Simulation summary

## gas-phase dissociation GaMe2Ph⁺ → GaMePh + CH3⁺
ωB97M-V//ωB97X-D3(BJ) results
remark: not checked against measurements
energy change on dissociation at 0 K: 4.52 eV